Calculated properties

When the (10-11) surface of ScCo6Ge6 (P6/mmm) (3.8 Å film) is calculated with HSE06, the density of states within about 0.2 eV of the Fermi level is 0.376 states/eV per atom.

When the (110) surface of Sc4FeGa3 (P4/mmm) (4.5 Å film) is calculated with HSE06, the density of states within about 0.2 eV of the Fermi level is 0.416 states/eV per atom.

We ran r2SCAN+D3(BJ)+SOC on the Pt5Cu6Zn(0 0 1) surface (Immm) (17.1 Å film) and found that its density of states within about 0.2 eV of the Fermi level is 0.511 states/eV per atom.

When the (100) surface of Ti2Pt3Zn (C2/m) (8.2 Å film) is calculated with r²SCAN, the density of states within about 0.2 eV of the Fermi level is 0.524 states/eV per atom, the spin polarisation near the Fermi level is 20.08 % and the largest spin moment on one atom is 0.605 μB.

We ran r²SCAN on the (110) surface of Pd8In (I4/mmm) (11.8 Å film) and found that its density of states within about 0.2 eV of the Fermi level is 1.177 states/eV per atom.

When the La2RuSi(11-20) surface (R3m) (10.4 Å film) is calculated with LDA, the density of states within about 0.2 eV of the Fermi level is 1.036 states/eV per atom.

When CaYAuAg (F-43m) is calculated with GGA-PBEsol, the density of states within about 0.2 eV of the Fermi level is 0.672 states/eV per atom and the mean Fermi velocity is 5.796 10⁵ m/s.

When the Ir5Rh4(1 0 0) surface (I4/mmm) (16.1 Å film) is calculated with HSE06, the density of states within about 0.2 eV of the Fermi level is 0.811 states/eV per atom.

When the (001) surface of TiVSn (I4/mmm) (21.4 Å film) is calculated with SCAN+rVV10, the density of states within about 0.2 eV of the Fermi level is 0.629 states/eV per atom.

When a slab cut parallel to the (001) plane of Tm (thulium) (about 8 Å thick) is calculated with r²SCAN (remark: doubtful: the cell isn't fully relaxed), the density of states within about 0.2 eV of the Fermi level is 4.509 states/eV per atom, the spin polarisation near the Fermi level is -61.78 % and the largest spin moment on one atom is 1.784 μB.

We ran LDA on MgZrSb2 (P-3m1) and found that its density of states within about 0.2 eV of the Fermi level is 0.341 states/eV per atom and its mean Fermi velocity is 5.385 10⁵ m/s.

When Pt2Ni2Cu5Al (C2) is calculated with HISS, the density of states within about 0.2 eV of the Fermi level is 0.280 states/eV per atom.

When the Ti4IrAu(1 1 0) surface (P4/mmm) (6.4 Å film) is calculated with r²SCAN, the density of states within about 0.2 eV of the Fermi level is 1.235 states/eV per atom.

We ran WC on a (11-20) film of In2CoNiSb2 (about 9 Å thick ({110} on the underlying cubic axes)) and found that its density of states within about 0.2 eV of the Fermi level is 0.648 states/eV per atom.

We ran HSE06 on the Sr2LaF8(0 0 1) surface (Immm) (6.1 Å film) and found that its density of states within about 0.2 eV of the Fermi level is 0.385 states/eV per atom.

We ran MS-PBEl on the LiRuO3(11-20) surface (R3c) (5.0 Å film) and found that its density of states within about 0.2 eV of the Fermi level is 0.530 states/eV per atom.

We ran GGA-PBEsol on the (10-10) surface of Y3RuGa3Ge2 (P-62m) (11.9 Å film) and found that its density of states within about 0.2 eV of the Fermi level is 0.507 states/eV per atom.

We ran r²SCAN on a slab cut parallel to the (100) plane of FePt8 (about 8 Å thick ({110} on the underlying cubic axes), with Cu for the outermost Pt) and found that its density of states within about 0.2 eV of the Fermi level is 0.566 states/eV per atom, its spin polarisation near the Fermi level is -13.26 % and its largest spin moment on one atom is 3.427 μB.

We ran HSE06+D3(BJ) on a sheet of VNi2Te3 (P21/m) (2 layers) and found that its density of states within about 0.2 eV of the Fermi level is 0.299 states/eV per atom.

We ran GGA-PBEsol on the Hf4ZrCu(1 0 1) surface (P4/mmm) (12.1 Å film) and found that its density of states within about 0.2 eV of the Fermi level is 0.991 states/eV per atom.

When CaCo2Si2N (I4/mmm) is calculated with LDA, the density of states within about 0.2 eV of the Fermi level is 0.607 states/eV per atom.

We ran GAM on the (110) surface of CaIrO3 (Cmcm) (9.0 Å film) (remark: doubtful) and found that its density of states within about 0.2 eV of the Fermi level is 0.493 states/eV per atom and its largest spin moment on one atom is 0.026 μB.

When the Nb3MoRu(0 1 0) surface (Cmcm) (16.1 Å film) is calculated with optPBE-vdW, the density of states within about 0.2 eV of the Fermi level is 0.905 states/eV per atom.

When the SrMgGe3(1 1 0) surface (Cmcm) (8.5 Å film) is calculated with r2SCAN+rVV10, the density of states within about 0.2 eV of the Fermi level is 0.284 states/eV per atom.

When Mn2Ga2Se5 (P-3m1) is calculated with MS0 (remark: not the ground state), the density of states within about 0.2 eV of the Fermi level is 0.066 states/eV per atom and the largest spin moment on one atom is 4.458 μB.

When the Co4ZnGa3(11-20) surface (R-3m) (4.0 Å film) is calculated with r²SCAN (remark: doubtful: the cells may be in different spin or electronic states, so their differences needn't come from the stated change), the density of states within about 0.2 eV of the Fermi level is 0.581 states/eV per atom.

When the Ba3In2Bi4(0 1 0) surface (C2/m) (9.8 Å film) is calculated with r²SCAN, the density of states within about 0.2 eV of the Fermi level is 0.401 states/eV per atom.

When the Sr2MnO3Cl(1 0 0) surface (P4/nmm) (9.6 Å film) is calculated with GGA-PBEsol, the density of states within about 0.2 eV of the Fermi level is 0.095 states/eV per atom, the spin polarisation near the Fermi level is 100 % and the largest spin moment on one atom is 3.323 μB.

When the eta-manganese(II) nitride(1 0 1) surface (I4/mmm) (8.2 Å film) is calculated with GGA-PBEsol (remark: not the ground state; doubtful: the cells may be in different spin or electronic states, so their differences needn't come from the stated change), the density of states within about 0.2 eV of the Fermi level is 0.913 states/eV per atom, the spin polarisation near the Fermi level is 15.71 % and the largest spin moment on one atom is 1.920 μB.

When the MnRu5Al4(1 1 0) surface (P4/mmm) (4.2 Å film) is calculated with r²SCAN (remark: doubtful), the density of states within about 0.2 eV of the Fermi level is 0.856 states/eV per atom, the spin polarisation near the Fermi level is -20.14 % and the largest spin moment on one atom is 3.483 μB.

When the Nb2Ru(10-10) surface (P-3m1) (7.8 Å film) is calculated with LDA, the density of states within about 0.2 eV of the Fermi level is 1.015 states/eV per atom.

When the CaAg2Ga(10-10) surface (R-3m) (6.5 Å film) is calculated with HISS, the density of states within about 0.2 eV of the Fermi level is 0.400 states/eV per atom.